olivine MgFeSiO4: calculated and measured properties

Transverse speed of sound: calculated: r²SCAN+U 3.94 km/s | expt.: 4.18 km/s (olivine structure, polycrystal, bulk density 3.732 g/cm3); 4.36 km/s (olivine structure, polycrystal, bulk density 3.82 g/cm3)
Longitudinal speed of sound: calculated: r²SCAN+U 7.52 km/s | expt.: 7.66 km/s (olivine structure, polycrystal, bulk density 3.82 g/cm3); 7.45 km/s (olivine structure, polycrystal, bulk density 3.732 g/cm3)
Debye temperature: calculated: r²SCAN+U 595 K | expt.: 800 K (olivine (α), 350 to 700 K, calorimetric, mean over 350-700 K, from heat capacity)